Computed values

Within r2SCAN+rVV10, one Fe atom on free-standing pristine monolayer h-BN (at the transition state for passing through) is found to have an absolute out-of-plane displacement from the sheet mid-plane of 0.08 Å, a net atomic charge of Fe from Bader analysis of 0.64 e, a Hirshfeld atomic spin moment, Fe of 2.19 μB, a net magnetic moment (spin) of 2 μB, a r_min(Fe–N) of 1.82 Å and a r_min(Fe–B) of 1.86 Å.